Calculated properties

Q: What does r²SCAN give for YNi9Si3 (No. 12)?
A: The worst-axis ρ_0λ is 18.3 ×10⁻¹⁶ Ω m².

Q: What does r2SCAN+U give for MnGe2F6 (P21/c)?
A: The average manganese spin moment with its induced spin polarisation included is 5 μB.

Task: estimate the r2SCAN+U+rVV10 result for TiCl3 (No. 15).
Answer: stiffness matrix element C44 6.5 GPa, stiffness matrix element C55 5.4 GPa, stiffness matrix element C66 18.1 GPa, stiffness matrix element C15 1.5 GPa, stiffness matrix element C25 -1.5 GPa and stiffness matrix element C35 0.3 GPa

Q: What does r²SCAN give for Sc4Pd4Pt5 (No. 87)?
A: The interband imaginary permittivity ε″ at 3 eV is 16 and the interband imaginary permittivity ε″ at 5 eV is 10.

Q: What does r²SCAN give for La2Ni4PtGe3 (No. 115)?
A: The calculated electronic band gap E_g with SOC included is 0.00 eV.

Q: What does r²SCAN give for CdCr2Se3S (No. 44)?
A: The electron mass parallel to the a-axis is 0.53 m0, the effective mass of electrons along the crystallographic b axis is 0.62 m0 and the electron effective mass along the c axis is 0.75 m0.

Task: estimate the r2SCAN+U result for SrCo2O4 (No. 11).
Answer: stiffness matrix element C11 364 GPa, stiffness matrix element C12 76.7 GPa, stiffness matrix element C13 110 GPa, stiffness matrix element C22 357 GPa, stiffness matrix element C23 76.1 GPa and stiffness matrix element C33 283 GPa

Task: estimate the r²SCAN result for LaHfNi2Si2 (No. 164).
Answer: DOS at E_F 0.52 per eV per atom

Task: estimate the r2SCAN+rVV10 result for PdBiSb (No. 129).
Answer: wavelength at the reflectance minimum 620 nm and reflectivity at the bottom of the spectral dip 63 %

Q: What does HSE06 give for Sr2SnRuO6 (Fm-3m)?
A: The calculated min. direct gap is 1.40 eV.

Q: What does r2SCAN+rVV10 give for C10H14Cl2N10O (No. 13)?
A: The average electron effective mass is 5.40 m0.

Task: estimate the r2SCAN+U+rVV10 result for Co(HSeO3)2·2H2O (No. 14).
Answer: average volume of cobalt atoms by Bader partitioning 9.3 Å3, average volume of hydrogen atoms by Bader partitioning 1.7 Å3, average volume of selenium atoms by Bader partitioning 15.1 Å3 and average volume of oxygen atoms by Bader partitioning 15.3 Å3